[RhCl3(H2O)3] in water, octahedral, singlet / B3LYP-D4/C-PCM with 12 explicit outer waters / mean length of the Rh–Cl bonds 2.379 angstrom / average Rh–OH₂ bond length 2.067 angstrom / hydrogen-bond number NHB (donor: solute, acceptor: outer waters) 6 / total number of HBs accepted from the outer solvating waters 7